Ge(110):H (1 H per top Ge), etch step (*Ge)(*GeH)2GeH + HCl(g) → (*GeH)2GeHCl + *GeH (HCl breaking the Ge-Ge back bond), 1.36 nm² surface cell by r2SCAN+rVV10 => length of the new Ge-Cl bond in the product 2.19 Å, length of the new Ge-H bond in the product 1.54 Å